| crystal | case | functional | remark | result |
|---|---|---|---|---|
| the reaction Mo(CH2CHCH2)(CO)2* → Mo(CH2CHCH2)(CO)* + CO* on Mo(110) | - | rev-vdW-DF2 | this method missed its lab check | activation energy from the adsorbed reactant 0.32 eV |
| scission of surface-bound IrCl(CO)3 into surface-bound IrCl(CO)2 and CO on Ir(111) | - | rev-vdW-DF2 | this method missed its lab check; it probably has a faster way to split | activation energy from the adsorbed reactant 0.02 eV; Ea,app (from the gas-phase reactant) -3.31 eV |
| bond scission of adsorbed CH3NH that gives CH2NH* and H* on ruthenium (10-15) | - | RPBE//rev-vdW-DF2 | - | activation energy from the adsorbed reactant 0.65 eV |
| surface reaction Al(N(CH3)2)2Br(ads) → Al(N(CH3)2)2(ads) + Br(ads) on aluminum-terminated γ-TiAl(110) | - | RPBE//rev-vdW-DF2 | - | activation energy from the adsorbed reactant 0.29 eV; Ea,app (from the gas-phase reactant) -1.11 eV |
| the reaction RhCp(CO)2* → RhCp(CO)* + CO* on Rh(111) precovered with 12.7 H per nm² | 1.57 nm² cell | rev-vdW-DF2 | this method missed its lab check on clean surfaces' barriers | activation energy from the adsorbed reactant 0.11 eV; Ea,app (from the gas-phase reactant) -2.47 eV; ETS(covered) − ETS(clean), both relative to the gas phase 0.65 eV |
| the reaction CH3CH* → CH3C* + H* on Si-terminated hexagonal MoSi2(10-11) | - | RPBE//rev-vdW-DF2 | - | activation energy from the adsorbed reactant 0.98 eV |